Calculated properties

crystal & symmetry & system & theory & remark & result \\
\hline
zincblende GaAs & F-43m & vacant As site paired with a S dopant on an As site (VAs–SAs), total magnetization (μB): 0 for q = +2, 1 for q = +1 & DD-r2SCAN + one-dimensional multiphonon theory with HSE06 coupling & one charge is never the lowest (negative U); the pair isn't bound at some charges; the carrier changes its orbital on the way; one vibration describes it poorly; from an extrapolated curve; other routes probably dominate; such values missed their lab check badly, and real capture can be far faster & electron capture cross-section σn at 300 K via direct multiphonon emission, defect charge q = +2 before capture 7.4e-15 cm² \\
HfZrO4 & Pc & vacant Hf site (VHf), total magnetization (μB): 1 for q = -1, 0 for q = -2 & HSE06 + one-dimensional multiphonon theory & the host also self-traps holes; from an extrapolated curve; near or past the s-wave limit, so it only shows fast capture; such values missed their lab check badly, and real capture can be far faster & direct NMP hole capture cross section, 300 K, charge state -2 2.5e-14 cm²; direct NMP hole capture cross section, 150 K, charge state -2 3.5e-14 cm²; direct NMP hole capture cross section, 450 K, charge state -2 2.2e-14 cm²; direct multiphonon rate coefficient for hole capture at T = 300 K into the defect with initial charge q = -2 1.8e-07 cm³/s; thermal activation energy of σp near 300 K, hole capture by the defect in charge state -2 -0.01 eV \\
baddeleyite-type HfO2 & - & Ni interstitial (Ni_i), total magnetization (μB): 1 for q = +3, 0 for q = +2 & HSE06 + one-dimensional multiphonon theory & the host also self-traps holes; the repulsion is overstated; depends on where the coupling is taken; such values missed their lab check badly, and real capture can be far faster & direct NMP hole capture cross section, 300 K, charge state +2 2e-21 cm²; direct NMP hole capture cross section, 150 K, charge state +2 4.9e-23 cm²; direct NMP hole capture cross section, 450 K, charge state +2 1.2e-20 cm²; direct multiphonon rate coefficient for hole capture at T = 300 K into the defect with initial charge q = +2 1.3e-14 cm³/s; thermal activation energy of σp near 300 K, hole capture by the defect in charge state +2 0.12 eV \\
4H-SiC & P63mc & Sc on Si's site next to vanadium (V, which isn't a vacancy) on Si's site, on the quasi-cubic site of Si and the quasi-cubic site of Si, net spin 1 μB at charge -1 and 2 μB at charge -2 & HISS + one-dimensional multiphonon theory with HSE06 coupling & the pair isn't bound at some charges; such values missed their lab check badly, and real capture can be far faster & electron capture cross-section σn at 300 K via direct multiphonon emission, defect charge q = -1 before capture 1.3e-18 cm² \\